Calculated properties

[DFT (r2SCAN)] reduced-density amorphous InGaZnO4 (ρ = 4.75 g cm⁻³), O atom (bonded to 1 In, 1 Ga and 1 Zn; 2.73 Å from the defect) at an O vacancy (charge +2; the missing O was bonded to 2 In, 1 Ga and 1 Zn; nearest metals Ga at 2.1 Å, In at 2.2 Å, In at 2.7 Å, Zn at 2.9 Å and Ga at 3.1 Å) (remark: not checked against measurements; a learned potential made the glass; includes a lasting rearrangement of the glass; without the cell's charged background, about 0.2 eV higher per unit of positive charge; with the core hole its sign may differ): initial-state O 1s binding energy relative to the average for oxygen in the defect-free film = 0.31 eV, defect-induced initial-state shift in the O 1s binding energy of the same atom = 0.33 eV